Relaxed structures from a DFT study of Si on Se's site in MgZn3Se4 (P-43m)

They can include metastable forms and reference structures, such as a clean host or a free molecule. Learned potentials proposed many of the starting structures, and made any amorphous part.

A periodic cell (Mg12Se47SiZn36, charge +3, atomic moments summing to 0.5 μB), relaxed in r2SCAN:
96
Lattice="5.7376 11.4751 5.7376 5.7376 5.7376 -11.4751 -5.7376 11.4751 -5.7376" pbc="T T T"
Si 0.704 17.563 -14.622
Zn 0.076 14.249 -14.245
Se 4.244 12.928 -12.905
Se 1.382 15.948 -12.907
Zn 2.849 8.64 -11.415
Mg 5.725 11.457 -11.395
Zn 2.863 20.082 -11.438
Mg 5.739 22.937 -11.447
Mg -0.101 17.294 -11.251
Zn 3.1 14.166 -11.2
Se 1.473 12.908 -9.972
Se 7.197 12.981 -9.995
Se 4.286 15.818 -9.958
Se 4.282 21.468 -9.996
Se 7.212 24.433 -9.982
Se 4.332 9.896 -9.923
Se -1.492 15.698 -9.933
Se 1.488 18.716 -9.946
Zn -0.02 8.64 -8.586
Zn 2.926 11.441 -8.558
Zn 8.548 11.452 -8.648
Zn 0.051 14.346 -8.58
Zn 5.747 14.385 -8.586
Zn 0.011 20.113 -8.558
Zn 5.741 20.067 -8.586
Zn 2.891 22.926 -8.614
Zn 8.588 22.917 -8.589
Zn 2.85 17.243 -8.536
Zn 2.73 5.903 -8.431
Zn 5.605 8.483 -8.354
Se 7.197 9.944 -7.212
Se 1.454 10.038 -7.193
Se -1.456 12.903 -7.217
Se 4.306 12.954 -7.201
Se 1.475 15.738 -7.18
Se 7.224 15.822 -7.211
Se 4.29 18.687 -7.183
Se 1.496 21.511 -7.195
Se 7.208 21.474 -7.186
Se 4.258 24.447 -7.201
Se 4.081 7.247 -6.917
Zn 8.304 14.028 -6.085
Zn -2.544 14.684 -6.095
Mg 5.74 22.956 -5.757
Zn 2.868 2.896 -5.722
Mg 5.729 11.442 -5.723
Mg 0.042 11.508 -5.709
Zn 2.893 14.341 -5.74
Mg 0.023 17.233 -5.725
Mg 5.726 17.226 -5.693
Zn 2.904 20.11 -5.745
Zn 2.731 8.762 -5.545
Se -1.386 9.919 -4.311
Se 1.501 12.958 -4.259
Se 7.221 12.953 -4.259
Se -1.466 15.733 -4.252
Se 4.268 15.745 -4.273
Se 1.509 18.689 -4.291
Se 4.29 21.506 -4.275
Se 1.424 7.192 -4.22
Se 4.274 10.055 -4.19
Se 7.189 18.709 -4.243
Se 10.395 16.199 -3.951
Zn 2.879 5.787 -2.856
Zn -2.564 11.374 -2.884
Zn 0.071 14.349 -2.87
Zn 5.7 14.364 -2.875
Zn 2.873 17.212 -2.882
Zn 0.036 20.075 -2.944
Zn 2.872 22.974 -2.943
Zn 0.033 8.573 -2.778
Zn 2.876 11.519 -2.817
Se 1.419 4.305 -1.487
Se -1.473 12.981 -1.499
Se 4.284 12.976 -1.45
Se 7.208 15.723 -1.476
Se 1.475 15.773 -1.465
Se -1.432 18.644 -1.521
Se 4.281 18.672 -1.482
Se 1.552 21.434 -1.524
Se 4.279 7.218 -1.446
Se 1.472 10.023 -1.448
Zn 2.881 8.626 0.005
Mg 0.006 11.502 -0.017
Mg 5.74 11.485 -0.014
Zn 2.877 14.37 -0.007
Mg 5.739 17.21 -0.014
Zn 2.888 20.025 -0.005
Se 1.455 12.98 1.441
Se 7.204 12.96 1.446
Se 4.285 10.024 1.473
Se 4.262 15.776 1.462
Zn 2.869 11.526 2.786
Zn 5.745 14.367 2.798
Se 4.222 13.04 4.218
Mg 5.483 11.225 5.273

A periodic cell (Mg12Se47SiZn36, charge +2), relaxed in r2SCAN:
96
Lattice="5.7376 11.4751 5.7376 5.7376 5.7376 -11.4751 -5.7376 11.4751 -5.7376" pbc="T T T"
Zn -0.012 14.389 -14.361
Si 1.918 18.081 -14.084
Se 1.436 15.941 -12.969
Se 3.983 18.736 -12.986
Se 4.229 12.928 -12.902
Se 4.261 24.451 -12.905
Mg 0.01 11.466 -11.471
Mg 5.596 17.227 -11.521
Mg 5.723 22.96 -11.453
Zn 2.913 8.592 -11.397
Mg 5.704 11.436 -11.407
Zn 2.902 14.395 -11.449
Mg -0.099 17.224 -11.347
Zn 2.81 20.231 -11.332
Se 1.526 12.92 -10.026
Se 7.161 12.97 -10.006
Se 4.218 15.793 -9.967
Se 1.425 18.723 -9.969
Se 7.109 18.675 -10.047
Se 7.207 24.436 -9.981
Se 4.476 9.785 -9.911
Se -1.475 15.663 -9.934
Se 4.302 21.522 -9.925
Zn 3.017 11.39 -8.687
Zn 8.52 17.209 -8.661
Zn 8.537 11.57 -8.556
Zn 0.084 14.306 -8.602
Zn 5.705 14.363 -8.596
Zn 2.822 17.266 -8.558
Zn 8.579 22.922 -8.585
Zn 2.87 22.984 -8.562
Zn 5.749 20.078 -8.548
Zn 5.892 8.386 -8.24
Se 1.536 9.978 -7.329
Se -1.465 12.893 -7.181
Se 4.235 12.95 -7.223
Se 7.182 15.75 -7.202
Se 1.431 15.759 -7.17
Se 4.247 18.695 -7.173
Se 1.456 21.506 -7.191
Se 7.243 21.452 -7.15
Se 4.315 24.455 -7.194
Se 4.138 7.16 -7.071
Se 7.193 10.123 -7.098
Zn -2.573 14.703 -6.099
Mg 11.19 16.965 -6.011
Mg 0.181 11.46 -5.855
Zn 2.786 8.637 -5.688
Mg 5.662 11.544 -5.667
Zn 2.835 14.335 -5.741
Zn 8.551 14.349 -5.711
Mg 5.704 17.197 -5.727
Mg -0.023 17.259 -5.711
Zn 2.837 20.09 -5.729
Zn 2.869 25.81 -5.737
Se -1.086 9.613 -4.631
Se 4.248 15.691 -4.286
Se 7.192 18.66 -4.276
Se 4.255 21.487 -4.267
Se 1.47 7.141 -4.249
Se 4.21 10.019 -4.242
Zn -2.709 11.167 -4.217
Se 1.416 12.947 -4.242
Se 7.197 12.961 -4.222
Se -1.556 15.787 -4.244
Se 9.961 15.783 -4.219
Se 1.45 18.69 -4.245
Zn 2.9 5.747 -2.874
Zn -0.095 14.337 -2.91
Zn 2.797 17.099 -2.924
Zn -0.023 20.074 -2.868
Zn 5.713 20.057 -2.891
Zn 2.855 22.961 -2.914
Zn 5.704 8.641 -2.834
Zn 2.831 11.479 -2.844
Zn 5.7 14.328 -2.84
Zn 8.519 17.231 -2.809
Zn 0.091 8.467 -2.744
Se 4.266 18.535 -1.586
Se 1.399 4.294 -1.521
Se 1.368 15.699 -1.477
Se 4.23 7.229 -1.445
Se 1.411 10.035 -1.435
Se 4.222 12.943 -1.446
Se 7.179 15.708 -1.441
Se 1.536 21.47 -1.434
Zn 2.888 19.854 -0.122
Zn 2.833 8.631 0.022
Mg 5.704 11.475 0
Zn 2.809 14.331 0.001
Mg 5.715 17.182 0.008
Se 4.252 10.011 1.488
Se 7.195 12.936 1.456
Se 4.211 15.74 1.457
Zn 5.701 14.325 2.795
Se 4.222 12.965 4.208

A periodic cell (Mg12Se47SiZn36, charge +2), relaxed in r2SCAN:
96
Lattice="5.7376 11.4751 5.7376 5.7376 5.7376 -11.4751 -5.7376 11.4751 -5.7376" pbc="T T T"
Si 1.963 19.678 -14.789
Zn 2.875 11.448 -14.316
Zn 3.103 16.628 -14.068
Se 4.258 12.889 -12.869
Se 1.378 15.611 -12.858
Mg -0.007 11.485 -11.465
Mg 5.748 11.41 -11.406
Zn 2.848 14.24 -11.378
Mg -0.038 17.183 -11.42
Zn 2.834 20.154 -11.426
Se 4.259 15.786 -10.077
Se 1.461 18.712 -10.057
Se -1.477 15.688 -9.969
Se 4.292 21.484 -10.031
Se 7.204 24.381 -9.991
Se 4.301 9.876 -9.927
Se 1.435 12.897 -9.926
Zn 5.761 14.385 -8.664
Zn 5.409 8.131 -8.552
Zn 2.872 11.415 -8.585
Zn -2.831 11.583 -8.551
Zn 2.909 17.265 -8.643
Zn 5.749 20.096 -8.592
Zn 2.852 22.942 -8.635
Zn 5.693 25.717 -8.623
Zn -0.027 14.337 -8.514
Se 7.466 10.071 -7.466
Se 4.289 12.959 -7.295
Se 1.527 15.772 -7.267
Se 1.429 10 -7.182
Se 7.199 15.771 -7.228
Se 4.268 18.723 -7.216
Se 9.963 18.727 -7.225
Se 1.471 21.489 -7.23
Se 7.198 21.481 -7.182
Se 4.229 24.384 -7.208
Se 4.007 7.034 -7.031
Se -1.533 13.035 -7.048
Mg 11.172 16.957 -5.983
Mg 5.729 11.426 -5.907
Mg 0.194 17.43 -5.901
Zn 2.901 14.356 -5.798
Mg 5.708 17.217 -5.758
Mg -0.015 11.503 -5.741
Zn 8.562 14.358 -5.74
Zn 8.555 20.075 -5.699
Zn 2.925 20.172 -5.733
Zn 2.733 8.621 -5.644
Zn -2.789 14.541 -5.475
Se 4.28 10.021 -4.358
Se 7.185 12.866 -4.37
Se -1.197 16.048 -4.35
Se -1.415 9.882 -4.321
Se 1.499 12.953 -4.326
Se 4.272 15.723 -4.295
Se 7.15 18.673 -4.26
Se 1.564 18.772 -4.261
Se 1.425 7.134 -4.218
Se 9.958 15.734 -4.196
Se 4.272 21.555 -4.214
Zn 0.118 14.486 -3.048
Zn -2.613 17.487 -2.985
Zn 5.726 8.655 -2.912
Zn 2.897 11.489 -2.931
Zn 5.711 14.263 -2.934
Zn 8.426 17.136 -2.856
Zn 2.88 17.193 -2.896
Zn 5.698 20.092 -2.86
Zn 0.076 20.16 -2.908
Zn 0.045 2.892 -2.846
Zn 2.874 5.69 -2.839
Zn 0.006 8.499 -2.809
Se -1.829 13.084 -1.901
Se 4.255 7.271 -1.534
Se 1.446 10.044 -1.544
Se 4.262 12.914 -1.486
Se 7.121 15.636 -1.468
Se 1.486 15.728 -1.469
Se 4.266 18.648 -1.475
Se 1.503 4.241 -1.387
Se -1.362 18.825 -1.425
Se 1.535 21.527 -1.431
Zn 2.869 8.66 -0.046
Mg 0.028 11.469 -0.029
Mg 5.757 11.484 -0.011
Zn 2.901 14.334 -0.012
Zn 8.588 14.324 0.01
Mg 0.013 17.211 -0.028
Mg 5.711 17.168 0.002
Zn 2.838 19.987 -0.021
Se 1.493 7.257 1.421
Se 1.434 12.965 1.424
Se 4.275 10.03 1.451
Se 7.202 12.943 1.492
Se 4.264 15.72 1.499
Zn 2.846 11.488 2.826

A periodic cell (Mg6Se23SiZn18, charge +2), relaxed in r2SCAN:
48
Lattice="-5.7376 -5.7376 5.7376 -5.7376 5.7376 5.7376 -5.7376 0 -11.4751" pbc="T T T"
Se -7.292 -1.485 -9.906
Se -10.083 -1.575 -7.078
Se -7.529 1.329 -7.035
Mg -5.602 0.159 -5.884
Zn -8.826 2.881 -5.656
Zn -8.491 -2.72 -5.529
Se -6.923 -1.294 -4.335
Se -10.091 1.44 -4.192
Si -9.839 -3.159 -3.5
Zn -8.351 0.161 -3.003
Zn -12.088 -3.263 -2.931
Zn -2.878 -0.004 -2.904
Zn -11.56 2.815 -2.816
Se -9.752 -1.511 -1.764
Se -7.255 -4.232 -1.702
Se -4.245 -1.501 -1.515
Se -7.114 1.568 -1.495
Se -10.003 4.248 -1.527
Se -13.043 1.497 -1.367
Mg -11.442 -0.065 -0.199
Mg -5.7 0.006 -0.069
Zn -8.466 -2.851 -0.006
Zn -8.579 2.873 -0.003
Se -12.86 -1.565 1.304
Se -9.972 1.371 1.325
Se -9.903 -4.205 1.388
Se -7.139 -1.442 1.443
Se -7.206 4.303 1.433
Se -4.309 1.465 1.475
Zn -11.332 2.866 2.708
Zn -11.362 -2.865 2.812
Zn -8.565 0.019 2.83
Zn -5.771 2.872 2.845
Zn -5.758 -2.891 2.883
Zn -3.083 -0.098 2.914
Zn -13.979 -0.445 3.047
Se -10.014 -1.398 4.216
Se -7.304 -4.199 4.274
Se -7.21 1.481 4.268
Se -4.339 4.31 4.298
Mg -6.097 5.534 5.552
Zn -8.724 -2.806 5.749
Mg -11.505 0.044 5.677
Zn -8.625 2.855 5.735
Mg -5.801 -0.015 5.767
Se -10.057 1.486 7.187
Se -7.32 -1.448 7.266
Zn -8.705 0.073 8.655

A periodic cell (Mg12Se47SiZn36, charge +2), relaxed in r2SCAN:
96
Lattice="5.7376 11.4751 5.7376 5.7376 5.7376 -11.4751 -5.7376 11.4751 -5.7376" pbc="T T T"
Si 1.603 19.851 -14.987
Zn 2.868 11.456 -14.299
Zn 3.148 16.761 -14.003
Se 4.223 12.922 -12.853
Se 1.385 15.679 -12.87
Zn 2.919 20.039 -11.459
Mg 5.735 11.465 -11.41
Zn 2.838 14.309 -11.356
Mg -0.054 17.187 -11.397
Se 4.199 9.953 -9.979
Se -1.514 15.7 -9.955
Se 4.296 15.781 -10.045
Se 1.463 18.707 -10.05
Se 7.182 18.693 -10.024
Se 4.258 21.484 -10.043
Se 7.191 24.39 -9.967
Se 1.402 12.931 -9.937
Zn 5.131 8.139 -8.626
Zn 2.805 11.469 -8.559
Zn 5.777 14.38 -8.636
Zn 8.574 17.227 -8.631
Zn 2.915 17.252 -8.641
Zn 5.717 20.082 -8.621
Zn 2.849 22.941 -8.626
Zn 5.701 25.747 -8.598
Zn -2.85 11.585 -8.538
Zn -0.043 14.355 -8.508
Se 7.449 9.985 -7.501
Se 4.297 12.943 -7.275
Se 1.529 15.763 -7.256
Se 1.402 10.011 -7.172
Se 7.205 15.769 -7.198
Se 4.257 18.72 -7.209
Se 9.961 18.73 -7.201
Se 1.467 21.496 -7.216
Se 7.15 21.491 -7.204
Se 4.221 24.4 -7.205
Se 3.94 7.016 -6.986
Se -1.537 13.032 -7.035
Mg 11.149 16.936 -5.975
Mg 5.724 11.386 -5.895
Mg 0.184 17.376 -5.852
Zn 2.902 14.347 -5.782
Mg 5.699 17.219 -5.75
Mg -0.026 11.505 -5.699
Zn 8.552 14.344 -5.714
Zn 8.495 20.078 -5.741
Zn 2.906 20.158 -5.728
Mg 5.703 22.966 -5.722
Zn 2.691 8.637 -5.612
Zn -2.764 14.565 -5.518
Se 7.167 12.847 -4.36
Se -1.447 9.923 -4.275
Se 4.277 9.999 -4.339
Se 1.515 12.939 -4.307
Se 4.267 15.722 -4.283
Se -1.188 15.966 -4.289
Se 1.392 7.146 -4.19
Se 9.937 15.736 -4.175
Se 7.134 18.686 -4.25
Se 1.553 18.76 -4.245
Se 4.249 21.557 -4.207
Zn -2.615 17.437 -2.968
Zn 5.74 8.647 -2.898
Zn 2.886 11.462 -2.9
Zn 5.68 14.235 -2.928
Zn 0.134 14.406 -2.948
Zn 2.878 17.194 -2.878
Zn 0.067 20.148 -2.887
Zn 0.033 2.887 -2.833
Zn 2.867 5.736 -2.814
Zn -0.02 8.535 -2.783
Zn 8.386 17.124 -2.841
Zn 5.671 20.097 -2.843
Se -1.518 12.975 -1.635
Se 4.283 7.255 -1.495
Se 1.466 10.018 -1.5
Se 4.246 12.903 -1.464
Se 7.085 15.621 -1.461
Se 1.481 4.265 -1.38
Se 1.508 15.737 -1.437
Se 4.254 18.658 -1.445
Se -1.381 18.802 -1.409
Se 1.524 21.523 -1.413
Mg 0.014 11.508 -0.056
Zn 2.891 8.657 -0.019
Mg 5.749 11.482 0.007
Zn 2.901 14.33 0.023
Zn 8.568 14.326 0.011
Mg 0.015 17.208 -0.008
Mg 5.701 17.166 0.02
Zn 2.834 20 0.019
Se 1.51 7.243 1.448
Se 4.281 10.033 1.484
Se 7.192 12.947 1.508
Se 4.262 15.727 1.528

A periodic cell (Mg6Se23SiZn18, charge +4), relaxed in r2SCAN:
48
Lattice="-5.7376 -5.7376 5.7376 -5.7376 5.7376 5.7376 -5.7376 0 -11.4751" pbc="T T T"
Se -7.159 1.478 -7.208
Se -10.184 -1.754 -6.901
Zn -8.077 -2.609 -6.017
Mg -5.625 0.055 -5.739
Zn -8.577 2.88 -5.734
Si -11.417 -3.09 -5.359
Se -7.092 -1.43 -4.26
Se -9.93 1.48 -4.305
Se -12.991 4.173 -4.166
Zn -3.112 -0.323 -3.152
Zn -8.56 0.02 -2.911
Zn -11.331 2.834 -2.89
Zn -5.712 2.814 -2.891
Zn -11.566 -2.748 -2.771
Se -7.207 -4.258 -1.559
Se -9.931 -1.514 -1.574
Se -15.685 -1.492 -1.507
Se -4.279 -1.515 -1.468
Se -12.813 1.401 -1.52
Se -7.187 1.463 -1.514
Se -9.98 4.251 -1.463
Zn -8.566 -2.906 -0.051
Mg -5.775 -0.035 -0.065
Mg -11.338 -0.052 -0.019
Zn -8.556 2.819 -0.02
Se -12.852 -1.516 1.385
Se -7.223 -1.47 1.433
Se -9.94 1.447 1.428
Se -7.141 4.253 1.421
Se -9.915 -4.246 1.478
Se -4.34 1.435 1.46
Zn -2.573 0.322 2.559
Zn -5.784 -2.884 2.697
Zn -8.593 -0.006 2.842
Zn -11.4 2.786 2.804
Zn -5.751 2.866 2.861
Zn -13.968 -0.384 3.129
Se -10.057 -1.421 4.196
Se -7.222 1.504 4.231
Se -7.132 -4.107 4.467
Mg -6.016 5.336 5.513
Zn -8.91 -2.789 5.746
Mg -11.487 0.042 5.686
Mg -5.758 0.185 5.739
Zn -8.622 2.847 5.705
Se -7.26 -1.427 7.109
Se -10.012 1.473 7.18
Zn -8.746 0.186 8.735

A periodic cell (Mg12Se47SiZn36, charge +4), relaxed in r2SCAN:
96
Lattice="5.7376 11.4751 5.7376 5.7376 5.7376 -11.4751 -5.7376 11.4751 -5.7376" pbc="T T T"
Se 1.428 15.692 -12.933
Se 4.267 24.406 -12.926
Mg 0.013 17.204 -11.482
Mg 5.713 22.896 -11.477
Mg 5.68 11.705 -11.431
Zn 2.897 14.357 -11.446
Zn 2.84 20.032 -11.449
Si 5.756 8.441 -11.068
Se 4.181 10.05 -10.097
Se 1.454 12.946 -10.049
Se 7.231 13.005 -9.978
Se -1.485 15.72 -10.01
Se 4.283 15.766 -10.018
Se 1.449 18.651 -10.004
Se 7.226 18.709 -9.97
Se 4.223 21.451 -10.026
Se 7.171 24.374 -10.008
Zn 8.296 16.88 -8.879
Zn 8.596 11.522 -8.605
Zn 0.06 14.379 -8.63
Zn 5.702 14.366 -8.599
Zn 2.863 17.199 -8.613
Zn 0.055 20.093 -8.592
Zn 5.634 20.051 -8.614
Zn 2.848 22.922 -8.604
Zn 8.578 22.943 -8.603
Zn 5.724 25.728 -8.598
Zn 5.624 8.65 -8.505
Zn 2.667 11.695 -8.397
Se 7.222 9.942 -7.283
Se -1.407 12.892 -7.27
Se 7.107 21.508 -7.261
Se 4.256 7.168 -7.236
Se 1.464 9.976 -7.225
Se 4.296 12.948 -7.179
Se 1.494 15.723 -7.204
Se 4.23 18.665 -7.206
Se 1.48 21.469 -7.182
Se 4.234 24.399 -7.198
Se 7.181 15.715 -7.138
Se 10.079 18.875 -6.967
Zn -2.376 14.609 -5.991
Mg 11.221 16.866 -5.921
Zn 2.91 8.641 -5.754
Mg 5.756 11.411 -5.753
Mg 0.045 11.472 -5.718
Zn 8.591 14.274 -5.7
Zn 2.898 14.362 -5.698
Mg 0.081 17.2 -5.703
Mg 5.67 17.214 -5.738
Zn 2.854 20.06 -5.729
Zn 8.231 20.137 -5.684
Mg 5.673 22.942 -5.726
Se 1.468 7.217 -4.317
Se -1.441 9.959 -4.313
Se 4.295 9.97 -4.263
Se 1.513 12.919 -4.276
Se 7.19 12.897 -4.273
Se 4.253 21.464 -4.257
Se -1.406 15.75 -4.191
Se 4.275 15.74 -4.244
Se 9.956 15.686 -4.189
Se 7.118 18.645 -4.216
Se 1.498 18.672 -4.234
Zn 3.207 6.081 -3.165
Zn 0.059 8.615 -2.861
Zn 2.906 11.449 -2.882
Zn 0.103 14.286 -2.853
Zn 5.739 14.318 -2.891
Zn 8.551 17.193 -2.859
Zn 2.856 22.916 -2.901
Zn 2.872 17.175 -2.849
Zn 0.021 20.02 -2.849
Zn 5.655 20.076 -2.835
Zn -2.515 11.083 -2.525
Se -1.498 7.246 -1.526
Se 1.476 10.031 -1.465
Se -1.474 12.948 -1.485
Se 4.282 12.926 -1.485
Se 7.184 15.724 -1.479
Se 1.509 21.456 -1.458
Se 4.32 7.215 -1.407
Se 1.479 15.714 -1.443
Se 4.25 18.656 -1.441
Se 1.266 4.032 -1.142
Zn 2.867 8.636 -0.022
Mg 0.025 11.518 0.012
Mg 5.736 11.476 -0.024
Zn 2.905 14.309 -0.037
Zn 8.581 14.344 -0.044
Mg 5.73 17.178 -0.012
Zn 2.846 19.999 0.036
Se 4.312 9.984 1.479
Se 7.217 12.929 1.467
Se 4.244 15.74 1.478
Zn 5.714 14.31 2.707

A periodic cell (Mg6Se23SiZn18, charge +4), relaxed in r2SCAN with forces of up to 0.12 eV/Å left:
48
Lattice="-5.7376 -5.7376 5.7376 -5.7376 5.7376 5.7376 -5.7376 0 -11.4751" pbc="T T T"
Se -7.15 -1.399 -9.965
Si -5.645 0.238 -8.907
Se -7.132 1.312 -7.331
Zn -8.224 -2.513 -6.188
Mg -5.685 0.02 -5.573
Zn -8.815 3.104 -5.524
Se -7.203 -1.52 -4.292
Se -9.955 1.403 -4.334
Zn -11.491 2.672 -3
Zn -8.574 -0.016 -2.891
Zn -2.797 -0.01 -2.863
Zn -11.713 -2.563 -2.688
Se -10.165 4.484 -1.762
Se -9.918 -1.551 -1.535
Se -15.679 -1.43 -1.498
Se -4.258 -1.444 -1.543
Se -12.892 1.391 -1.525
Se -7.19 1.487 -1.543
Mg -11.335 -0.014 -0.091
Mg -5.729 -0.014 -0.062
Zn -8.554 -2.926 0.002
Zn -8.245 2.588 0.295
Se -12.774 -1.533 1.373
Se -7.184 -1.478 1.384
Se -9.966 1.426 1.445
Se -4.304 1.524 1.383
Se -9.906 -4.275 1.488
Se -7.125 4.329 1.453
Zn -5.755 -2.879 2.74
Zn -8.558 -0.069 2.821
Zn -3.102 0.004 2.75
Zn -11.391 2.851 2.796
Zn -5.706 2.906 2.845
Zn -11.338 -2.904 2.888
Zn -13.815 -0.303 3.099
Se -7.144 -4.25 4.21
Se -9.953 -1.466 4.247
Se -4.317 -1.481 4.196
Se -7.14 1.447 4.172
Se -12.845 1.494 4.247
Zn -8.779 2.652 5.414
Zn -8.593 -2.929 5.639
Mg -11.361 0.02 5.727
Mg -5.742 0.001 5.687
Se -7.22 -1.489 7.102
Se -9.917 1.514 7.182
Zn -8.557 -0.016 8.493
Mg -11.468 0.025 11.33

A periodic cell (Mg12Se47SiZn36, charge +4), relaxed in r2SCAN:
96
Lattice="5.7376 11.4751 5.7376 5.7376 5.7376 -11.4751 -5.7376 11.4751 -5.7376" pbc="T T T"
Si 0.08 17.396 -14.652
Se 1.266 15.913 -13.181
Se 4.228 12.936 -12.962
Zn 2.834 20.034 -11.43
Mg -0.016 17.195 -11.3
Zn 3.155 14.054 -11.15
Se 4.187 10.047 -10.066
Se 1.418 12.922 -9.98
Se 7.18 12.969 -10.015
Se -1.506 15.699 -9.98
Se 4.268 15.801 -9.991
Se 1.46 18.673 -9.962
Se 7.207 18.697 -9.998
Se 4.249 21.445 -10.027
Zn 5.662 25.553 -8.666
Zn 2.856 11.516 -8.559
Zn 0.01 14.357 -8.576
Zn 5.731 14.366 -8.607
Zn 5.713 20.056 -8.612
Zn 2.861 22.875 -8.62
Zn 8.569 22.883 -8.603
Zn 2.842 17.212 -8.533
Zn 0.002 20.059 -8.541
Zn 5.43 9.003 -8.365
Se 4.361 7.034 -7.367
Se 1.466 9.984 -7.219
Se 7.228 9.996 -7.209
Se -1.478 12.895 -7.236
Se 4.283 12.949 -7.209
Se 1.452 15.73 -7.172
Se 7.182 15.793 -7.225
Se 4.249 18.687 -7.2
Se 9.981 18.719 -7.214
Se 1.461 21.473 -7.196
Se 7.163 21.466 -7.211
Se 4.222 24.364 -7.182
Zn -2.536 14.68 -6.093
Zn 8.357 14.121 -5.989
Zn 8.534 20.06 -5.774
Mg 0.011 11.488 -5.747
Mg 5.741 11.492 -5.723
Zn 2.866 14.33 -5.734
Mg 0.021 17.227 -5.688
Mg 5.672 17.203 -5.735
Zn 2.852 20.072 -5.731
Mg 5.713 22.907 -5.731
Zn 2.572 8.885 -5.411
Se -1.412 9.9 -4.34
Se 1.487 12.905 -4.283
Se 4.243 15.725 -4.271
Se 7.129 18.714 -4.289
Se 4.24 21.481 -4.257
Se 1.452 7.146 -4.244
Se 4.303 10.008 -4.235
Se 7.213 12.944 -4.241
Se -1.481 15.717 -4.242
Se 9.984 15.765 -4.173
Se 1.473 18.691 -4.243
Zn 0.06 14.303 -2.906
Zn 5.665 14.316 -2.881
Zn 2.854 17.192 -2.878
Zn 8.285 17.159 -2.905
Zn -0.01 20.093 -2.899
Zn 5.658 20.086 -2.851
Zn 2.812 22.934 -2.915
Zn 2.902 5.75 -2.837
Zn 0.042 8.575 -2.818
Zn 2.879 11.487 -2.835
Zn -2.413 11.138 -2.621
Se 1.423 4.277 -1.504
Se 1.471 10.002 -1.468
Se 4.256 12.935 -1.453
Se -1.47 12.959 -1.476
Se 1.458 15.719 -1.494
Se -1.463 18.655 -1.5
Se 4.251 18.655 -1.47
Se 1.479 21.467 -1.456
Se 4.268 7.193 -1.432
Se 7.141 15.683 -1.43
Mg 0.014 5.755 -0.004
Zn 2.874 8.614 0.005
Mg 0.046 11.497 0.006
Mg 5.723 11.46 -0.009
Zn 2.853 14.341 -0.013
Zn 8.585 14.313 0.012
Mg -0.029 17.145 -0.033
Mg 5.687 17.193 0.005
Zn 2.82 20.01 -0.028
Se 1.458 18.61 1.435
Se 4.262 10.007 1.471
Se 7.178 12.933 1.459
Se 4.241 15.735 1.473
Zn 2.844 5.774 2.812
Zn 2.874 11.486 2.829
Zn 5.715 14.327 2.813
Mg 5.61 11.381 5.562

A periodic cell (Mg6Se23SiZn18, charge +1, atomic moments summing to 0.5 μB), relaxed in r2SCAN:
48
Lattice="-5.7376 -5.7376 5.7376 -5.7376 5.7376 5.7376 -5.7376 0 -11.4751" pbc="T T T"
Se -7.218 -1.482 -9.946
Se -9.982 -1.542 -7.165
Se -7.296 1.437 -7.144
Zn -8.498 -2.971 -5.757
Mg -5.705 0.014 -5.783
Mg -11.469 -0.048 -5.735
Zn -8.642 2.861 -5.688
Se -7.142 -1.473 -4.292
Se -10.005 1.43 -4.271
Si -9.742 -3.973 -3.967
Zn -11.632 -3.037 -2.909
Zn -8.559 -0.019 -2.9
Zn -2.865 -0.01 -2.892
Zn -5.701 2.834 -2.873
Zn -11.416 2.851 -2.886
Se -9.963 -1.579 -1.587
Se -7.181 -4.231 -1.506
Se -4.233 -1.471 -1.464
Se -12.868 1.436 -1.519
Se -7.192 1.457 -1.491
Se -9.968 4.268 -1.491
Se -15.721 -1.434 -1.439
Mg -11.406 -0.059 -0.075
Zn -8.582 -2.862 0.009
Mg -5.722 0.004 -0.014
Zn -8.57 2.845 0.001
Se -9.985 -4.277 1.443
Se -12.881 -1.499 1.424
Se -9.986 1.437 1.428
Se -7.183 -1.465 1.458
Se -4.273 1.462 1.486
Se -7.186 4.268 1.465
Zn -5.706 -2.858 2.85
Zn -11.398 2.877 2.837
Zn -14.208 -0.1 2.884
Zn -8.583 0 2.859
Zn -2.919 -0.021 2.905
Zn -5.732 2.867 2.88
Se -7.235 -4.207 4.241
Se -10.004 -1.465 4.248
Se -7.18 1.455 4.277
Mg -5.983 5.583 5.56
Mg -11.467 -0.012 5.719
Zn -8.588 2.84 5.739
Zn -8.648 -2.852 5.754
Se -7.232 -1.483 7.213
Se -10.009 1.463 7.194
Zn -8.598 0.014 8.586

A periodic cell (Mg6Se23SiZn18, charge +1, atomic moments summing to 0.4 μB), relaxed in r2SCAN:
48
Lattice="-5.7376 -5.7376 5.7376 -5.7376 5.7376 5.7376 -5.7376 0 -11.4751" pbc="T T T"
Se -10.007 -1.469 -7.201
Se -7.26 1.479 -7.182
Zn -8.472 -2.892 -5.819
Mg -5.708 0.074 -5.753
Zn -8.667 2.865 -5.755
Si -10.195 -3.81 -4.516
Se -7.15 -1.435 -4.32
Se -9.991 1.453 -4.292
Zn -11.598 -2.879 -2.861
Zn -8.586 -0.014 -2.893
Zn -2.833 -0.004 -2.871
Zn -11.448 2.851 -2.947
Se -7.224 -4.202 -1.543
Se -10.011 -1.477 -1.513
Se -4.26 -1.447 -1.481
Se -12.88 1.467 -1.548
Se -7.205 1.486 -1.506
Se -10.029 4.269 -1.483
Zn -8.624 -2.829 -0.005
Mg -11.424 0.041 -0.046
Mg -5.735 0.029 -0.028
Zn -8.58 2.865 -0.003
Se -12.889 -1.495 1.379
Se -7.197 -1.448 1.436
Se -9.978 1.476 1.449
Se -7.183 4.299 1.433
Se -9.954 -4.26 1.465
Se -1.493 -1.472 1.483
Se -4.27 1.481 1.457
Zn -11.438 -2.89 2.848
Zn -5.736 -2.833 2.841
Zn -11.419 2.914 2.8
Zn -5.743 2.875 2.84
Zn -8.588 0.004 2.854
Zn -2.88 0.021 2.857
Zn -13.999 -0.33 3.128
Se -10.022 -1.442 4.243
Se -7.203 1.488 4.248
Se -7.195 -4.21 4.271
Zn -8.644 -2.841 5.726
Mg -5.751 0.015 5.721
Mg -11.471 0.054 5.705
Zn -8.609 2.872 5.71
Mg -5.831 5.654 5.668
Se -7.255 -1.426 7.183
Se -10.018 1.509 7.187
Zn -8.636 0.046 8.586
Se -10.005 -1.449 9.982
